* bare Ru(0001) slab, reaction HfCl4 → HfCl3* + Cl* at a full inhibitor layer of butanethiol (bound by BuSH → C4H9S* + ½ H2; 5.7 per nm²), less one molecule per cell,, cell footprint 1.57 nm²: optB88-vdW//r2SCAN+rVV10 (remark: not checked against measurements) reaction energy (from the separated reactants to the adsorbed products) -0.82 eV
* a-TiO2 slab with 4.1 surface OH per nm², reaction HfCp2Me2 → Hf(C5H5)2Me* + Me* (HfCp2Me2 = bis(cyclopentadienyl)dimethylhafnium), cell footprint 1.46 nm²: r2SCAN+rVV10 (remark: not checked against measurements; one patch of a glass that a learned potential made) reaction energy (from the separated reactants to the adsorbed products) -1.45 eV
* the reaction N2* → 2 N* on Ir(111) precovered with 3.9 NH per nm², 1.03 nm² cell: rev-vdW-DF2 (remark: not checked against measurements; the layer rearranges into a lower form than its reference; the search may have missed a lower arrangement of the layer) reaction energy (each species adsorbed separately) 0.42 eV
* the reaction NiCl2* + H* → NiCl* + HCl* on Al/Ni-terminated NiAl(110): RPBE//rev-vdW-DF2 (remark: this method puts whole depositions too far uphill) reaction energy (each species adsorbed separately) 1.00 eV
* *RhF6 + *Si → *RhF5 + *SiF on Rh(111): rev-vdW-DF2 (remark: this method puts whole depositions too far uphill) reaction energy (each species adsorbed separately) -2.97 eV
* bare Cu(111) slab, reaction BuPO3H2 → O2P(OH)Bu* + H* (by O-H scission; BuPO3H2 = butylphosphonic acid), cell footprint 1.48 nm²: RPBE//r2SCAN+rVV10 (remark: not checked against measurements) reaction energy (from the separated reactants to the adsorbed products, with the surface annealed) 0.39 eV
* dissociation of adsorbed RhCl3 into adsorbed RhCl2 and Cl on the Al/Rh-terminated RhAl(110) surface: optB88-vdW//rev-vdW-DF2 (remark: this method puts whole depositions too far uphill) reaction energy (each species adsorbed separately) -0.92 eV
* surface reaction HCN_ads → CN_ads + H_ads on tetragonal MoSi2(110) terminated by both Mo and Si atoms: rev-vdW-DF2 (remark: not checked against measurements) reaction energy (each species adsorbed separately) 0.94 eV
* a-HfO2 slab with 6.7 surface OH per nm², reaction SiH3Me → SiH2Me* + H* (SiH3Me = methylsilane), cell footprint 1.19 nm²: r2SCAN+rVV10 (remark: not checked against measurements; one patch of a glass that a learned potential made; the product is barely a minimum) reaction energy (from the separated reactants to the adsorbed products) 0.22 eV
* SiCl2I* dissociation to SiCl2* + I* over Si-terminated TiSi(210) (lattice constants b < c < a): r2SCAN+rVV10//rev-vdW-DF2 (remark: not checked against measurements) reaction energy (each species adsorbed separately) 0.00 eV
* the reaction CH3O* → CH3* + O* on N/Ti-terminated TiN(100): r2SCAN+rVV10//rev-vdW-DF2 (remark: not checked against measurements) reaction energy (each species adsorbed separately) -0.21 eV
* reaction MoCp(CO)* → Mo(CO)* + (Cp)* on Mo(111): rev-vdW-DF2 (remark: this method puts whole depositions too far uphill) reaction energy (each species adsorbed separately) 0.20 eV
* decomposition of surface-bound Ta(CH2)(CH3)2Cl2 to surface-bound Ta(CH3)2Cl2 and CH2 on aluminum-terminated Al3Ta(110): RPBE//rev-vdW-DF2 (remark: this method puts whole depositions too far uphill) reaction energy (each species adsorbed separately) -0.48 eV
* uncovered Al(111) surface, reaction Cl* + SiMe3* → SiMe3Cl (ligand's removal by a reducing agent's fragment; following SiMe3Cl → SiMe3* + Cl*; the grafted Si is bonded to one Al of the surface), cell cross-section 1.10 nm² parallel to the surface: r2SCAN+rVV10 (remark: not checked against measurements) reaction energy (to the separated products) 0.49 eV, reaction energy (to the adsorbed products, before desorption) 0.17 eV, desorption energy of the gaseous product 0.32 eV
* decomposition of surface-bound RuO3(OH) to surface-bound RuO3 and OH on aluminum-terminated RuAl(100): r2SCAN+rVV10//rev-vdW-DF2 (remark: this method puts whole depositions too far uphill) reaction energy (each species adsorbed separately) 0.33 eV
* bare W(110) slab, reaction MoOCl4 → MoOCl3* + Cl* at a full inhibitor layer of acetic acid (bound by AcOH → C2H3O2* + ½ H2; 7.4 per nm²), cell footprint 1.48 nm²: r2SCAN+rVV10 (remark: not checked against measurements; the inhibitors move aside, over an unknown barrier) reaction energy (from the separated reactants to the adsorbed products) -1.18 eV
* PF* dissociation to F* and P* on the Co/Si-terminated CoSi(100) surface: rev-vdW-DF2 (remark: not checked against measurements) reaction energy (each species adsorbed separately) -1.05 eV
* dissociation of adsorbed SiH2N(CH3)2 into adsorbed SiHN(CH3)2 and an adsorbed H atom on Si-terminated PtSi(011) (axes b < a < c): rev-vdW-DF2 (remark: not checked against measurements) reaction energy (each species adsorbed separately) -0.33 eV
* reaction Al(CH3CH(CH2)CH3)(CH3CH(CH3)O)* → Al(CH3CH(CH2)CH3)* + CH3CH(CH3)O* on Al-terminated Al3Ti(110): r2SCAN+rVV10//rev-vdW-DF2 (remark: this method puts whole depositions too far uphill) reaction energy (each species adsorbed separately) 0.39 eV
* bare Co(0001) slab, reaction [C2H5O]* + HfCl4 → Cl* + [C2H5O]HfCl3 at a full inhibitor layer of ethanol (bound by EtOH → C2H5O* + ½ H2; 5.4 per nm²), cell footprint 1.47 nm²: r2SCAN+rVV10 (remark: not checked against measurements) reaction energy (from the separated reactants to the adsorbed products) -1.02 eV, reaction energy (from the separated reactants to the separated products) -0.39 eV
* amorphous organosilicate dielectric (SiCOH) containing one -CH3 group per silicon atom (simulated as Si22C22O33H66), reaction Si-O + HBr → Si-Br + H-O of one molecule with one Si-O bond, lowest among the bonds of this kind examined: rev-vdW-DF2 on r2SCAN+rVV10 geometries (remark: the same calculation in r2SCAN+rVV10 missed its lab check on reaction energies; the glass is a bond-switching model) reaction energy (from the free gas and the empty glass, negative if favourable) -0.26 eV
* dissociation of adsorbed SiF2I2 into adsorbed SiF2I and an adsorbed I atom on Si-terminated IrSi(011) (axes b < a < c): optB88-vdW//rev-vdW-DF2 (remark: not checked against measurements) reaction energy (each species adsorbed separately) -1.77 eV
* amorphous Al3O3N, reaction Al-N + H2O → Al-OH + H-N of one molecule with one Al-N bond, at one 1.87 Å bond picked for a low transition state, with the attacked Al bonded to 2 O and 2 N, and the leaving N to 4 Al at angles of 82°, 110° and 156° to the bond: PBE0-D3(BJ) on r2SCAN+rVV10 geometries (remark: the same calculation in r2SCAN+rVV10 missed its lab check on reaction energies; a learned potential made the glass; other bonds change too; the search is unsure in glasses with a metal) reaction energy (from the free gas and the empty glass, negative if favourable) -0.31 eV
* H-covered GaN(0001), reaction H* + H* → H2(g) (recombinative desorption) at two neighbouring top atoms (Al-H and Ga-H), H on three top atoms in four, 1.05 nm² cell: RPBE//r2SCAN+rVV10 (remark: not checked against measurements) reaction energy (to the separated products) 1.79 eV, reaction energy (to the adsorbed products, before desorption) 1.75 eV, desorption energy of the gaseous product 0.04 eV
* reaction C2H5* → CH3CH* + H* on Si-terminated ZrSi2(021) (axes c < a < b): optB88-vdW//rev-vdW-DF2 (remark: not checked against measurements) reaction energy (each species adsorbed separately) 0.34 eV
* the reaction Ru(CO)3* → Ru(CO)2* + CO* on Ru/Si-terminated CsCl-type RuSi(110): r2SCAN+rVV10//rev-vdW-DF2 (remark: this method puts whole depositions too far uphill) reaction energy (each species adsorbed separately) -0.27 eV
* dissociation of adsorbed Al(C2H5)2Br into adsorbed Al(C2H5)2 and Br on the Al/Sc-terminated Al3Sc(111) surface: rev-vdW-DF2 (remark: this method puts whole depositions too far uphill) reaction energy (each species adsorbed separately) -0.16 eV
* Si0.5Ge0.5(100) (2×1) reconstruction with one F on each atom of the dimers, etch step (*Ge)SiF3 + HF(g) → *GeH + SiF4(g) (HF breaking the last Si-Ge back bond; once the site has reacted with 2 F2), Si site with initial d(Si–F) = 1.56, 1.59, 1.59 Å and d(Si–Ge) = 2.36 Å, 1.22 nm² supercell: HSE06-D3(BJ)//r2SCAN+rVV10 with a ωB97M-V cluster correction (remark: not checked against measurements; one random arrangement of the alloy; other bonds change too) reaction energy (from the separated reactants to the separated products) -1.15 eV, reaction energy (from the separated reactants to the adsorbed products, before desorption) -1.59 eV, desorption energy of the gaseous product 0.44 eV
* amorphous SiO2 with one OH group per six Si atoms (Si36O75H6 model), reaction Si-OH + HF → Si-F + H2O of one molecule with one Si-OH bond, for cleavage of one typical Si–O bond of length 1.61 Å, Si center bound to 4 O, departing O bound to 1 H and 1 Si, Si–O–H angle 127°: r2SCAN+rVV10 (remark: this method missed its lab check on reaction energies; the glass is a bond-switching model) reaction energy (from the free gas and the empty glass, with the by-product removed to the gas, negative if favourable) -0.28 eV
* the reaction CH3CH2CH2* → CH3CHCH2* + H* on N-terminated ε-TaN(10-11): optB88-vdW//rev-vdW-DF2 (remark: not checked against measurements) reaction energy (each species adsorbed separately) -0.82 eV
* hydroxylated monoclinic ZrO2(-111), with 4.5 bridging OH per nm², reaction MoCl5 → MoCl4* + Cl* at a full inhibitor layer of (dimethylamino)trimethylsilane (bound by SiMe3(NMe2) + H* → SiC3H9* + C2H7N; 3.0 per nm²), 1.33 nm² cell: optB88-vdW//r2SCAN+rVV10 (remark: not checked against measurements; in the adsorbed product the ligand only bridges to the surface) reaction energy (from the separated reactants to the adsorbed products) -0.03 eV
* splitting of chemisorbed Al(CH3)Cl2 into adsorbed Al(CH3)Cl and a chlorine adatom on Al-terminated θ-CuAl2(001): optB88-vdW//rev-vdW-DF2 (remark: this method puts whole depositions too far uphill) reaction energy (each species adsorbed separately) 0.06 eV